DFT results

LiSc₂BiO₆ (R3, no. 146) | BEEF-vdW (remark: doubtful) | average electron effective mass 0.80 m_0
MoAu₅ (P6̄2m, no. 189) | DFT-r2SCAN | K_0 167 GPa
CoNiV₂Sb₄ (P3̄m1, no. 164), +1.5% (0001) biaxial strain | PBEsol+DMFT | largest persistent d-electron local moment in the paramagnet 0.850 Bohr magnetons | maximum equal-time d-shell moment 2.179 Bohr magnetons | quasi-particle mass in units of the bare band mass 1.640
Mn2Ir3Zn (P4/mmm) | MACE-MPA-0 (machine-learned potential) (remark: not the ground state) | stiffness matrix element C44 125.1 GPa | polycrystalline Poisson's ratio ν (Hill average) 0.303 | polycrystalline longitudinal sound velocity 4.516 km s⁻¹ | isotropic aggregate V_S 2.401 km s⁻¹ | Debye temperature derived from elastic moduli 333.1 K